First-principles data

At the PET-OMAD-S (machine-learned potential) level, YSc2InN4 in I-4m2 shows a bulk modulus K of 180 GPa.
According to PBEsol, ordered TiSi0.5Ge0.5 in C2/m, no. 12 (ε_biax = +2% in the (001) plane, all other strains zero) has a theoretical E_gap of 0.00 eV.
According to PBEsol, ordered Ge0.2Si0.8C in I-4, no. 82 (remark: doubtful) has an electron effective mass of 0.30 m_e.
According to PBEsol, SrSnO3 in Imma has a lowest optical phonon frequency at Γ (imaginary shown as negative) of 77.74 cm-1, an orientationally averaged electronic relative permittivity ε_r,∞ of 4.429 and a direction-averaged n(0) of 2.105.
At the rSCAN level, a nanosheet of GST124 (ε_biax = +2% in plane) (remark: doubtful) shows an electron affinity χ of 4.54 eV.
According to PBE, WNbO4 in Cmmm has an enthalpy of formation of -2.19 eV atom⁻¹.
At the MACE-MPA-0+D3(BJ) (machine-learned potential) level, monoclinic nickel diphosphide (-0.8% isotropic strain within the (100) plane) (remark: without LO-TO splitting) shows a highest Γ-point phonon frequency of 420 cm-1.
Experimentally, unstrained SnS2 (2H, P-3m1) has a band gap of 2.2 eV (indirect). At the HSE06 level, berndtite (tin disulfide) in P-3m1, no. 164 (-1.2% isotropic strain within the (0001) plane) shows a theoretical E_gap of 2.16 eV.
At the PET-OMat-S (machine-learned potential) level, CaAl2 in Fd-3m, no. 227 (with the lattice vectors of CaIr2) shows a longitudinal wave velocity of the polycrystalline aggregate of 8.130 km/s, an isotropic aggregate V_S of 4.833 km/s and a Debye temperature derived from elastic moduli of 606.5 K.
According to PBE+U, SrCaTi2O6 in Cmmm (on the lattice of SrCaZr2O6) has a theoretical smallest direct gap of 2.127 eV.
At the LDA level, Co3GeSnS2 in R-3m, no. 166 (-1.5% isotropic strain within the (0001) plane) (remark: doubtful: the smearing may have much effect on the result) shows a maximum atom-resolved spin moment of 0.000 Bohr magnetons.
At the PBE level, Ga6AlP2As5 in Cm shows an electron effective mass of 0.05 m_e.